PtCa₄O₆ (R3̄c), (011̄2) surface, a half-occupied layer of O termination above a half-occupied layer of PtO and Ca, from the bulk band edges | HSE | E_vac − E_VBM 5.75 eV
Al4CO4 (Cmc21), N on O's site, site 4a at 0 0.2 0.84, in the growth that favours it most | r²SCAN with HSE06 band edges | E_form at the VBM (q = +1) 2.06 eV | E_form at the VBM (q = 0) 2.60 eV | E_form at the VBM (q = -1) 4.90 eV
Mg₀.₃₅₇Cd₀.₆₄₃SiAs₂ (I4̄2d), chemically disordered alloy | r²SCAN | mixing energy per atom (ΔE_mix) -0.6 meV atom⁻¹ | mixing enthalpy interaction parameter -0.011 eV per shared site | ρ_calc 4.53 g cm⁻³ | excess volume over the linear Vegard interpolation between end members 0.0 %
dibarium germanate (P2₁/c), point defect V_{Ge} | r²SCAN with HSE06 band edges (remark: further charges may be stable) | zero-phonon transition energy for electron capture by the q = 0 defect 3.01 eV | Franck–Condon relaxation energy on electron trapping by the 0 charge state 3.03 eV | average phonon energy for electron capture in charge state 0 38 meV | S (Huang–Rhys, lower bound) for e⁻ capture at q = 0 80.6 | configuration-coordinate crossing-point barrier for electron capture by the 0 charge state 0.00 eV
double perovskite calcium magnesium tungstate, (001) surface, a half-occupied layer of Ca₂O₂ termination above 2 O, from the bulk band edges | HSE | electron affinity 0.80 eV
beta-gallia (C2/m), (S_{O}–Ge_{Ga}) defect complex | r²SCAN | trap level E_t − E_v (+1/+3) 0.22 eV
Al₂Sr₃P₄ (C2/c), (001) surface, a half-occupied layer of Sr termination above AlP, from the bulk band edges | HSE | E_vac − E_VBM 3.89 eV
Cd₃TeSe₂ (Fdd2), (010) surface, Se termination above Cd₂Te | r²SCAN+rVV10 | outward relaxation of surface Se atoms relative to the slab center 0.14 Å
dilithium cuprate (Immm), (101) surface, Cu termination above Li, from the bulk band edges | r²SCAN | electron affinity 3.39 eV
C28H22CuN8O6 (P-1), (101) surface, ending in H (out of CuH6O2) over H (out of H2O), CH (out of C2H3), CN (out of C2N), N, C2H (out of C3H2), half a plane of C, CH, half a plane of C, N, CH (out of C3H2), C2N, C (out of C2N), CH2 (out of C2H3), C, CO, HO (out of H2O), CuH5O2 (out of CuH6O2) and H2O, from the bulk band edges | r²SCAN+rVV10 | electron affinity 2.99 eV
Y₀.₅La₁.₅BiO₂ (I4/mmm), chemically disordered alloy | r²SCAN | V/N 23.0 Å³ per atom
indium(I) fluoride (Pbcm) | r²SCAN+rVV10 | out-of-plane distance between a layer's outermost nuclei 3.17 Å | bulk interlayer spacing 5.93 Å | closest interlayer contact distance 3.62 Å
HgCdTe2 (R3m), (10-14) surface, ending in half a plane of HgCd over 2 Te | r²SCAN+rVV10 | mean surface excess energy per unit area 0.34 J/m^2 | mean surface stress (f_xx + f_yy)/2 (tension positive) 0.2 N/m
Mo₉O₂₆ (P2/c), (001) surface, O termination above O and MoO | r²SCAN | WF 6.52 eV
tetragonal magnesium manganese(III) oxide, (001) surface, a half-occupied layer of Mg termination above Mn₂O₄, from the bulk band edges | HSE | electron affinity 3.19 eV
CuRb₄Si₂O₇ (P1̄), (12̄1) surface, O (out of SiO) termination above Si (out of SiO) and RbO | r²SCAN | surface energy γ 0.51 J/m^2